DFT results

Calculations on the reaction of RhClI₂ with HI to form RhI₃ and HCl in the gas phase with transition-state theory with Eckart tunneling on r2SCAN-D4//ωB97X-D3(BJ) (remark: the same calculation in ωB97M-V missed its lab check on rates; a ground state's spin is unsure; overstated, as the saddle lies below the reactants) yield a log10 of the high-pressure-limit rate constant (cm³ molecule⁻¹ s⁻¹) at 100 °C of -9.7, a log10 of the high-pressure-limit rate constant (cm³ molecule⁻¹ s⁻¹) at 200 °C of -9.7, a log10 of the high-pressure-limit rate constant (cm³ molecule⁻¹ s⁻¹) at 300 °C of -10.1 and a log10 of the high-pressure-limit rate constant (cm³ molecule⁻¹ s⁻¹) at 400 °C of -10.5.

With DD-r2SCAN, we obtain for interstitial Fe in monoclinic HfO2 (P21/c) (in its lowest form at each charge) (remark: the supercell may bias an open shell's anisotropy; not checked against measurements) a lowest eigenvalue of the elastic dipole tensor in charge state +2, with the Fermi level at the VBM (positive for lattice expansion) of -0.2 eV, a second-largest principal value of the elastic dipole tensor P_ij at q = +2 with the Fermi level at the valence band edge (positive sign for expansion) of 9.9 eV and a highest principal component of the elastic dipole tensor, P_max (charge state +2, Fermi level at the valence band maximum, positive for expansion of the host) of 18.1 eV.

With harmonic transition-state theory on optB88-vdW//rev-vdW-DF2, we obtain for the elementary step Ir(CH₂CHCH₂)₃* → Ir(CH₂CHCH₂)₂(CH₂CCH₂)* + H* on O-covered Ir(111) with 7.4 preadsorbed O atoms per nm² (1.61 nm² cell) (remark: the same calculation in rev-vdW-DF2 missed its lab check on clean surfaces' barriers; the barrier may be far too high, as the path may not begin at the reactant's lowest pose; may be too fast, as any rise to the separated fragments isn't counted) a log10(k_1/s⁻¹), forward step, T = 200 °C of 5.6, a log10(k_1/s⁻¹), forward step, T = 300 °C of 7.0 and a log10(k_1/s⁻¹), forward step, T = 400 °C of 7.9.

Calculations on a single H substituting for one O in amorphous In–Sn oxide of composition In:Sn = 5:1 (mean over sites) with HISS (remark: a learned potential made the glass; not checked against measurements; in r2SCAN it would probably ionise first at some sites) yield a lowest activation energy for one-step transfer of H from metal to oxygen forming OH, charge +1 of 1.37 eV.

With r2SCAN+rVV10, we obtain for zinc blende GaN with Sr on 16.7% of the cation sites and Sn on 16.7% of the cation sites (stress-free, one quasi-random Ga32Sr8Sn8N48 cell) a mean atomic charge of Ga from Bader analysis of 1.61 e, a mean atomic charge of Sn from Bader analysis of 1.96 e, a mean atomic charge of Sr from Bader analysis of 1.45 e and a mean atomic charge of N from Bader analysis of -1.64 e.

Calculations on the band of the O-H stretch of OH bonded to Si (one mode per cell) at the reacting site after the step O-H* + HfCl4 → O-HfCl3* + HCl on (0001) surface of β-Si₃N₄ bearing 6.0 OH and 6.0 NH per square nanometer (1.5 nm² cell) with r2SCAN+rVV10 (remark: not checked against measurements; the product may have lower forms) yield an absolute IR intensity A per cell (E-field perpendicular to the surface) of 37 km/mol.

Calculations on a Sn substitutional on As in AlGa₇As₈ (F4̄3m) (an ordered alloy, on the 16e site with 4 Ga neighbours at a mean 2.46 Å) with DFT-HSE06 (remark: a further charge may be stable; not checked against measurements) yield a max. stable charge state q of 0.00 e and a minimum stable charge state of -1 e.

With LAK on r2SCAN geometries, we obtain for an O atom (bonded to 2 In and 1 Ga; 2.85 Å from the defect) at an O vacancy holding one H (charge +1; as H on metal; the missing O was bonded to 3 In; nearest metals In at 2.1 Å, In at 2.2 Å, In at 2.9 Å, In at 3.7 Å and In at 3.7 Å) in a-InGaZnO (In:Ga:Zn = 4:1:1) (remark: such values missed their lab check; a learned potential made the glass) a ¹⁷O QCC (C_Q) of 4.94 MHz.

With HSE06 on r2SCAN geometries, we obtain for an O atom (bonded to 1 Ga and 3 Zn; 3.52 Å from the defect) at an O vacancy (charge +2; the missing O was bonded to 1 Ga and 2 Zn; nearest metals Zn at 1.8 Å, Ga at 1.9 Å, Zn at 2.2 Å, Ga at 3.1 Å and Zn at 3.4 Å) in amorphous ternary oxide containing gallium and zinc in a mole ratio of 1 to 2 (remark: such values missed their lab check; a learned potential made the glass; includes a lasting rearrangement of the glass) a ¹⁷O QCC (C_Q) of 3.53 MHz.

With DFT-r2SCAN, we obtain for a Ga atom (bonded to 4 O; 3.20 Å from the defect) at an O vacancy with one H 2.2 Å away (charge -1; as H on metal; the missing O was bonded to 1 In and 3 Zn; the metals nearest to the vacant site are Zn at 1.5 Å, In at 1.9 Å, Zn at 2.4 Å, Zn at 2.5 Å and Zn at 3.7 Å) in a-InGaZnO (In:Ga:Zn = 2:1:2) (remark: not checked against measurements; a learned potential made the glass; metals trap two of the electrons, and in HSE06 such forms are almost never as stable as charge +1; without the cell's charged background, about 0.2 eV higher per unit of positive charge; with the core hole its sign may differ) a Ga 1s binding energy shift in the initial-state approximation, relative to the Ga mean in the pristine film of 0.09 eV and an initial-state chemical shift of the Ga 1s XPS binding energy from the same atom's defect-free value of 0.10 eV.

With DFT-HSE06, we obtain for a Cu substitutional on Ti in tetragonal TiSrO₃ (I4/mcm) (net spin 2 μB at charge -1 and 1 μB at charge -2) (remark: depends on the cell's size; may include a distortion of the host itself; from an extrapolated curve; such barriers missed their lab check, and real ones can be far lower) an electron capture barrier E_b (classical, CCD, initial charge state q = -1) of 0.30 eV.

With DFT-r2SCAN, we obtain for a pair made of a Mg substitutional on Hf and an Y substitutional on Zr in ZrHfO₄ (Pc) (polar orthorhombic phase, Hf and Zr in alternate (001) planes, charge -1) a net Bader charge of one oxygen atom located 1.2 Å from the centre of the defect of -0.79 e, a net Bader charge of one oxygen atom located 2.0 Å from the centre of the defect of -0.76 e, a net Bader charge of one oxygen atom located 2.1 Å from the centre of the defect of -1.36 e, a net Bader charge of one oxygen atom located 2.2 Å from the centre of the defect of -1.31 e, a net Bader charge of one oxygen atom located 2.7 Å from the centre of the defect of -1.36 e and a net Bader charge of one oxygen atom located 2.8 Å from the centre of the defect of -1.35 e.

Calculations on Nb_Hf point defect close to the interface of amorphous HfO₂ on amorphous SiO₂ (0.2 Å into the amorphous HfO2 from interface 2, at a site bonded to 7 O) with DFT-HSE06 (remark: one site in one model; not converged with the cell's size; this method missed its lab check) yield an E(0/-1) − E_V, with E_V of amorphous HfO₂ of 4.10 eV, a (0/-1) charge transition level below the CBM of amorphous HfO₂ of 1.45 eV, an E(0/-1) − E_V, with E_V of amorphous SiO₂ of 4.57 eV and a (0/-1) charge transition level below the CBM of amorphous SiO₂ of 2.90 eV.

With r2SCAN+rVV10 with HSE06 band edges, we obtain for a P substitutional on Zn in ZnMgSe₂ (P4̄m2) (an ordered alloy, with the pure elements as reservoirs) (remark: not checked against measurements) an E_form (E_F at midgap) of 3.50 eV and a favored charge state for the Fermi level at the gap center of 1 e.

Calculations on a capacitor at V = 0 (film: wurtzite Al₀.₆₇Sc₀.₃₃N (0001), both electrodes: TiN (111) with Ti termination) (8 cation planes thick, ordered alloy with zigzag chains of the rarer cation, rock-salt TiN strained to fit the film, single domain, with 1/3 O added for each outermost cation at its top interface, at the bottom electrode) with PBEsol with a finer k-mesh on r2SCAN+rVV10 geometries (remark: the same calculation in r2SCAN+rVV10 missed its lab check; the electrode is strained by up to 5.6%; an interface reacted; sensitive to spin; carriers spilled into the film in r2SCAN+rVV10, so barriers and fields reflect a pinned band edge, not the interface; includes any change in the interface's bonding) yield a Φ_n(P away from electrode) − Φ_n(P toward electrode) of -1.08 eV.

Calculations on vacancy-mediated migration of Re in Ti₃SiC₂ (P6₃/mmc) (on Si's site, paired with a vacancy of Si) with PBEsol on r2SCAN geometries (remark: not checked against measurements) yield a solute–vacancy binding enthalpy at 0 K (positive when the pair is bound) of 0.07 eV.

Calculations on a pair made of a Ga substitutional on Al and a S substitutional on N in wurtzite AlN (P6₃mc) (charge -1, atom: Al with 3 N at 1.85 to 1.86 Å and 1 S at 2.21 Å, 2.2 Å from the defect) with HSE06 ΔSCF on r2SCAN geometries (remark: such values missed their lab check, which had only other elements) yield an Al 2p core-level shift relative to the perfect crystal of -0.15 eV.

With HSE06 + one-dimensional multiphonon theory, we obtain for a pair made of Ge on a lattice site and S on a lattice site in Si-I (net spin 0 μB at charge +2 and 1 μB at charge +1) (remark: other routes probably dominate; such values missed their lab check badly, and real capture can be far faster) a direct nonradiative multiphonon hole capture cross section at T = 300 K, initial charge state +1 of 2e-20 cm², a direct nonradiative multiphonon hole capture cross section at T = 150 K, initial charge state +1 of 1.3e-22 cm², a direct nonradiative multiphonon hole capture cross section at T = 450 K, initial charge state +1 of 3.3e-19 cm², a direct multiphonon rate coefficient for hole capture at T = 300 K into the defect with initial charge q = +1 of 3.1e-13 cm³/s and an activation energy of the hole capture cross section near 300 K for charge state +1 of 0.19 eV.

With DFT-PBEsol, we obtain for randomly placed Mn atoms on Mo sites in Mo (Im-3m) (3.0 per 100 lattice sites, begun with parallel moments) an atomic RMSD from ideal lattice sites of 0.02 Å and a maximum principal strain across cells, referenced to the volume-matched perfect crystal, with an uncertainty of up to 2 percentage points of 0.2 %.

Calculations on interstitial C near the interface of nitrided SiO2 on the polar faces of 4H-SiC (5.9 Å into the 4H-SiC from interface 1, the Si face, (0001), of 4H-SiC against nitrided SiO2, bonded to 1 C + 2 Si at charge +2, bonded to 1 C + 3 Si at charge -2) with DFT-HSE06 (remark: one site in one model; this method missed its lab check) yield a spacing of the (q/q−1) and (q+1/q) charge transition levels, U_eff = ε(q/q−1) − ε(q+1/q), at q = +1 of 0.70 eV.

Calculations on As on Ga's site with added H near the interface of Al2O3 on cation-terminated In0.5Ga0.5As(001) (3.1 Å into the In0.5Ga0.5As from interface 1, the upper cation-terminated (001) face of In0.5Ga0.5As against Al2O3) with DFT-HSE06 (remark: one site in one model; the passivant doesn't stay bonded at the defect; not checked against measurements) yield an E_B for H relative to H_i 7.3 Å into In₀.₅Ga₀.₅As (E_F at In₀.₅Ga₀.₅As VBM, E_B > 0 bound) of 0.22 eV and a H trapping energy relative to the H interstitial 7.3 Å into In₀.₅Ga₀.₅As (positive = bound), E_F at the gap center of In₀.₅Ga₀.₅As of 0.71 eV.

With PBE0-D3(BJ)/SMD//B3LYP-D4 with no outer waters, we obtain for the aqueous conversion of [Zr(C7H5O3)(OH)3(H2O)2] (distorted octahedral, singlet, ligand bound by 1 carboxyl O, protonated at phenolic O) to [Zr(C7H5O3)(OH)3(H2O)] (octahedral, singlet, ligand bound by 1 carboxyl O and 1 phenolic O, protonated at carboxyl O) (balanced by liquid water; ligand, in any protonation state: salicylate) (remark: not checked against measurements) a ΔG° at 25 °C of 7.6 kJ mol⁻¹.

Calculations on a Zr atom (bonded to 6 O at 1.96 to 2.24 Å; 2.5 Å from the defect's centre; 0.7 Å into the amorphous ZrO2 from the interface) at an O vacancy (charge +2; 0.9 Å into the amorphous Al2O3 from the interface) in a stack of a-ZrO₂ on a-Al₂O₃ with r2SCAN ΔSCF on HSE06 geometries (remark: atoms' shifts narrowly missed their lab check; one small model of the interface; includes a wider rearrangement of the stack; atoms move off their sites) yield a ΔE_B(Zr 3d) referenced to the average line position inside the a-ZrO₂ layer without the defect of 0.27 eV.

With r2SCAN+rVV10, we obtain for (0001)-oriented wurtzite Al₀.₈₆Sc₀.₁₄N between shorted (111)-oriented iridium electrodes (8 cation planes thick, ordered alloy with zigzag chains of the rarer cation, fcc Ir strained to fit the film, abrupt single-domain model, planes counted from the interface that the polarization points away from) (remark: not checked against measurements) a mean cation Bader charge q_Bader in cation plane 7 of 2.32 e and a mean cation Bader charge q_Bader in cation plane 8 of 2.26 e.

With DFT-HSE06, we obtain for a Sr substitutional on Y in cubic Y₂O₃ (on the 8a site with 6 O neighbours at a mean 2.28 Å) (remark: the host's gap may be too narrow; not checked against measurements) an E(+/-) - E_VBM of 0.85 eV and an E_CBM - E(+/-) of 4.81 eV.

Calculations on amorphous Ti₄₇N₃₃O₂₀ with one added V atom (relaxed from the largest voids, mean over sites) with RPBE on r2SCAN geometries (remark: not checked against measurements; a learned potential made the glass; an estimate, as the glass settled further at some sites) yield a dissolution energy relative to bulk V of 0.58 eV.

Calculations on Ni_i at the Ga core of the perfect 60° dislocation in GaAs (F4̄3m) (Burgers vector 1/2⟨110⟩, line along ⟨110⟩, glide plane (111), core structure: glide set, with a 5/7 ring and a single period, one defect per 16.0 Å of line) with dielectric-dependent r2SCAN hybrid on r2SCAN geometries (remark: the same calculation in r2SCAN missed its lab check in Si) yield a defect–dislocation binding energy for q = 0, positive for attraction of 0.78 eV.

Calculations on zincblende Al₀.₇₅Sc₀.₂₅N with 2.08% of the cations replaced by Be and 2.08% of the anions by O (stress-free, one quasi-random Al35Sc12BeN47O cell) with r2SCAN+rVV10 (remark: not checked against measurements) yield an a lattice parameter of 4.483 Å.

With r2SCAN+rVV10, we obtain for tetragonal (P4mm) PbZr₀.₅Ti₀.₅O₃(001) sandwiched between short-circuited Ag(001) electrodes (16 cation planes thick, ending in (Zr,Ti)O2 below and PbO above, ordered alloy, fcc Ag strained to fit the film, single domain, at the top electrode) (remark: this method missed its lab check; sensitive to the k-mesh; an interface reacted; includes any change in the interface's bonding) a Φ_n(P away from electrode) − Φ_n(P toward electrode) of 0.27 eV and an effective screening length λ_eff of 0.016 Å.

Calculations on Al diffusion along the Σ5 (001) twist grain boundary in fcc Rh with DFT-PBEsol (remark: the same calculation in r2SCAN missed its lab check) yield a segregation energy relative to the most stable site in bulk Rh (negative = favourable) of -0.19 eV.

With r2SCAN+rVV10, we obtain for a C atom (in C6H5CoO; bonded to H, 2 C and Co; one of 5 alike) of the adsorbed product of the step CoCp(CO)2 → Co(C5H5)(CO)* + CO* on bare Pt(111) slab (coverage 0.94 per nm²) (remark: not fully relaxed in its magnetic state; the product may have lower forms) a d_C-H of 1.08 Å, a bonded C–C distance of 1.42 Å, a d_C-Co of 2.07 Å and a height h above the top non-H atom of the adsorbate-free slab of 3.4 Å.

With vdW-DF2, we obtain for atomic N adsorbed on bare WC(0001), ending in W (coverage 1.14 per nm²) (remark: the same calculation in r2SCAN+rVV10 missed its lab check) an E_ads (negative for stable adsorption) of -6.86 eV and an E_ad referenced to 0.5 N₂ of -1.74 eV.